Computed values

ScSbS$_{2}$ [C2/c]; DFT (PBEsol); formation energy per atom: -1.21 eV per atom
MgZnAgF5 [Cmc21]; DFT (PBEsol); formation energy per atom: -2.36 eV per atom
CuP4 [P21/c]; DFT (PBEsol); formation energy per atom: -0.07 eV per atom
TiCoAl$_{2}$ intermetallic [R-3m]; r2SCAN meta-GGA; formation energy per atom: -0.16 eV per atom
InGeTe3 [P21/m]; PET-OMAD-S (machine-learned potential); formation energy per atom: -0.11 eV per atom
Rb3NbSeSTe2 [Cm]; DFT-LDA; formation energy per atom: -0.98 eV per atom
Cs2Al2P2S [C2/m]; TM (remark: doubtful: it includes the strain energy of another functional's geometry); formation energy per atom: -0.83 eV per atom
rubidium palladium hydride (Rb$_{2}$PdH$_{4}$) [P4$_{2}$/mnm]; DFT (PBEsol); formation energy per atom: -0.31 eV per atom
titanium osmium ruthenium silicide (Ti$_{2}$Os$_{3}$RuSi$_{2}$) [Pn-3m]; r2SCAN meta-GGA; formation energy per atom: -0.79 eV per atom
TiPtAuCu intermetallic [I-4m2]; PET-MAD-S 1.6 (machine-learned potential); formation energy per atom: -0.52 eV per atom
Ti$_{6}$AsPO [Cm]; r2SCAN meta-GGA; formation energy per atom: -1.34 eV per atom
TaGe2 [P6222]; WC (remark: doubtful: it includes the strain energy of another functional's geometry); formation energy per atom: -0.27 eV per atom
Nb$_{4}$W$_{2}$Mo$_{3}$ intermetallic [P-3m1]; DFT (PBEsol); formation energy per atom: -0.09 eV per atom
K$_{2}$Ir$_{2}$TeSe$_{3}$ [Cm]; optB88-vdW (remark: doubtful: it includes the strain energy of another functional's geometry); formation energy per atom: -0.58 eV per atom
tungsten tin sulfide (W$_{4}$SnS$_{10}$) [Cm]; rev-vdW-DF2 (remark: doubtful: it includes the strain energy of another functional's geometry); formation energy per atom: -0.75 eV per atom
francium chromium selenide (FrCrSe$_{2}$) [R3m]; revTPSS (remark: doubtful: it includes the strain energy of another functional's geometry); formation energy per atom: -0.77 eV per atom
MgSc2O [R3m]; HSE06 hybrid DFT (remark: doubtful: it includes the strain energy of another functional's geometry); formation energy per atom: -1.47 eV per atom
yttrium gallium nitride (Y$_{4}$Ga$_{2}$N) [I4/mmm]; r2SCAN meta-GGA; formation energy per atom: -0.97 eV per atom
CoSeBr [C2/m]; rVV10; formation energy per atom: -0.46 eV per atom
TaAu$_{2}$Cu intermetallic [P4mm]; rev-vdW-DF2 (remark: doubtful: it includes the strain energy of another functional's geometry); formation energy per atom: -0.02 eV per atom
hafnium zirconium titanium nitride (HfZrTiN$_{2}$) [Cm]; DFT (PBEsol); formation energy per atom: -1.66 eV per atom
molybdenum bismuth fluoride (MoBiF$_{6}$) [R-3]; r2SCAN meta-GGA; formation energy per atom: -2.55 eV per atom
Mg$_{3}$RhCu$_{2}$ intermetallic [P4/mmm]; r²SCAN+SOC; formation energy per atom: -0.22 eV per atom
Sc2TaB2 [C2/c]; HSE06 hybrid DFT; formation energy per atom: -0.27 eV per atom